* aqueous half-reaction [SnCl$_2$(OH)$_2$(H$_2$O)$_2$] + 2 H⁺ + 2 e⁻ ⇌ [SnCl$_2$(H$_2$O)] + 3 H$_2$O: LC-ωPBE-D3(BJ)/SMD//B3LYP-D4 with no outer waters (remark: the same calculation in ωB97M-V/SMD missed its lab check; the method's mean absolute error on like measurements is 0.44 V) standard half-cell reduction potential versus SHE 0.37 V
* reduction half-reaction of [PtCl2(OH)4]²⁻ in aqueous solution, [PtCl2(OH)4]²⁻ + 2 H⁺ + 2 e⁻ → [PtCl2(OH)2]²⁻ + 2 H2O: ωB97M-V/SMD//B3LYP-D4 with 12 explicit outer waters (remark: the method's mean absolute error on like measurements is 0.19 V) standard half-cell reduction potential versus SHE 1.01 V
* the aqueous half-reaction [Sn(C6H6O7)(OH)2(H2O)2] + 2 e⁻ ⇌ [Sn(C6H4O7)(H2O)]²⁻ + 3 H2O, ligand, in any protonation state: citrate: ωB97M-V/C-PCM//B3LYP-D4 with no outer waters and a literature proton hydration energy (remark: the same calculation in ωB97M-V/SMD missed its lab check) standard half-cell reduction potential versus SHE 0.16 V
* aqueous half-reaction [Cu(C2H3O2)3(H2O)2]⁻ + e⁻ ⇌ [Cu(C2H3O2)3]²⁻ + 2 H2O, ligand, in any protonation state: acetate: PBE0-D3(BJ)/SMD//B3LYP-D4 with 12 explicit outer waters (remark: the method's mean absolute error on like measurements is 0.19 V) standard half-cell reduction potential versus SHE 0.04 V
* electrode reaction [Ni(HO$_2$)(H$_2$O)$_5$]²⁺ + e⁻ → [Ni(HO$_2$)(H$_2$O)$_5$]⁺ (aq), ligand, in any protonation state: peroxide: PBE0-D3(BJ)/SMD//B3LYP-D4 with no outer waters and a literature proton hydration energy (remark: the same calculation in ωB97M-V/SMD missed its lab check; the method's mean absolute error on like measurements is 0.38 V; a ligand is largely a radical, so the oxidation state is only formal) standard half-cell reduction potential versus SHE 0.89 V
* aqueous [Fe(C$_3$H$_4$N$_2$)(H$_2$O)$_5$]³⁺/²⁺ couple, ligand, in any protonation state: pyrazole: ωB97M-V/SMD//B3LYP-D4 with 12 explicit outer waters (remark: the method's mean absolute error on like measurements is 0.19 V) standard half-cell reduction potential versus SHE 1.08 V